Simulation summary

[r²SCAN+rVV10] BaCuBiSb (barium copper bismuth antimonide) (P4/nmm, tetragonal): Drude plasma frequency = 4.84 eV, root-mean-square Fermi velocity = 7.13 ×10⁵ m/s, ρ0 × λ = 17.7 ×10⁻¹⁶ Ω m², minimum unscreened plasma frequency = 1.16 eV, largest intraband plasma frequency = 5.86 eV, ρ0λ along the best axis = 12.3 ×10⁻¹⁶ Ω m²
[r²SCAN+rVV10] K4ZnCl6 (R-3c): me* in the ab plane = 0.54 m_0, me* along c = 0.51 m_0
[r²SCAN+U] copper(II) hexafluorotitanate (C2/c, monoclinic): 3d-projected electron count per Cu site in the occupied bands = 9.0, centroid of the occupied Cu 3d PDOS (E_VBM = 0) = -2.74 eV, 3d-projected electron count per Ti site in the occupied bands = 1.7, centroid of the occupied Ti 3d PDOS (E_VBM = 0) = -3.81 eV, 2p-projected electron count per F site in the occupied bands = 5.6, centroid of the occupied F 2p PDOS (E_VBM = 0) = -2.78 eV
[DFT-r2SCAN] intermetallic NiAgAu₄ (P4/mmm, tetragonal): minimum Ni–Au interatomic distance = 2.65 angstrom, first-neighbor distance r(Ag–Ag) = 2.88 angstrom, first-neighbor distance r(Au–Au) = 2.88 angstrom
[DFT-r2SCAN] intermetallic Ag₂Au₄In (I4/mmm, tetragonal): EFG Vzz (Ag) = -1.04 ×10²¹ V/m², (Vxx − Vyy)/Vzz at the Ag site = 0.00, EFG Vzz (In) = 13.8 ×10²¹ V/m², (Vxx − Vyy)/Vzz at the In site = 0.00, absolute value of the nuclear quadrupole coupling constant of indium = 258 MHz, highest zero-field quadrupole resonance frequency of the In nuclei = 43.0 MHz
[DFT-HSE06] Cs2NaBAs2 (C2/m): calculated smallest direct gap = 2.45 eV, calculated Eg (with SOC) = 2.17 eV
[DFT-r2SCAN] intermetallic HfPd₆Pt (P4/mmm, tetragonal): minimum Hf–Pd interatomic distance = 2.78 angstrom, first-neighbor distance r(Pd–Pd) = 2.78 angstrom, minimum Pd–Pt interatomic distance = 2.78 angstrom
[DFT-r2SCAN] HfCoB4 (Cmmm): formation enthalpy = -0.61 eV/atom
[r²SCAN+rVV10] SrUO₂(TeO₃)₂ (C2/m, monoclinic): formation energy relative to the convex hull = 28 meV/atom, atomization energy per atom = 5.27 eV/atom, D_calc = 6.13 g cm⁻³, formation energy with SOC = -2.293 eV/atom
[DFT-r2SCAN] intermetallic Ba₂Ir₃AgSn₄ (P4̄m2, tetragonal): EFG Vzz (Ba) = 4.03 ×10²¹ V/m², (Vxx − Vyy)/Vzz at the Ba site = 0.70, absolute value of the nuclear quadrupole coupling constant of barium = 23.0 MHz, highest zero-field quadrupole resonance frequency of the Ba nuclei = 12.4 MHz, EFG Vzz (Ag) = 7.23 ×10²¹ V/m², (Vxx − Vyy)/Vzz at the Ag site = 0.00
[r²SCAN+rVV10] Hg₂Ga₂I₇ (mercury gallium iodide) (P1, triclinic): 5d-projected electron count per Hg site in the occupied bands = 10, mean energy of the filled mercury 5d states measured from the Fermi level = -6.24 eV, 4s-projected electron count per Ga site in the occupied bands = 1.1, mean energy of the filled gallium 4s states measured from the Fermi level = -8.03 eV, 4p-projected electron count per Ga site in the occupied bands = 1.8, 5p-projected electron count per I site in the occupied bands = 5.2
[r²SCAN + spin-orbit coupling] C₁₆H₁₆N₄O₆S₂ (P1̄, triclinic): valence-band spin splitting = 0.00 meV, spin-splitting parameter α of the valence band = 0.00 eV Å, spin splitting of the conduction band = 0.00 meV, spin-splitting coefficient αCB = 0.00 eV Å
[DFT-r2SCAN] Ba₅Ge₄ (barium germanide) (C2/m, monoclinic): resistivity–mean free path product along the worst axis = 242 ×10⁻¹⁶ Ω m²
[DFT-r2SCAN] NaCdGaF₆ (sodium cadmium gallium fluoride) (P3̄1c, trigonal): effective mass of electrons = 0.51 m_0
[DFT-r2SCAN] intermetallic Y₂Cu₁₂Al₅ (R3̄m, rhombohedral): minimum Cu–Al interatomic distance = 2.48 angstrom, first-neighbor distance r(Al–Al) = 2.51 angstrom, minimum Y–Cu interatomic distance = 3.04 angstrom
[r²SCAN+rVV10] GeOF₂ (P2₁, monoclinic): electron effective mass along [010] = 0.54 m_0, electron effective mass me* at 4° from the (001) normal = 0.58 m_0, electron effective mass at 4° from the a axis = 0.64 m_0